2H-MoS₂ in P6₃/mmc, interstitial Cu
functional: DD-RSH-CAM
remark: a lower state may be missing; less sure for a partly filled d or f shell; this method missed its lab check
charge-state transition level (0/1+) under the CBM: 0.17 eV